* Li2Sn2Se3 (lithium tin selenide) in R-3m, temperature: 600, bands: hse06, carriers: electrons, doping: 19: phonons at Γ and the response to a field (r²SCAN+rVV10) polar phonon effective energy ħω_eff 21 meV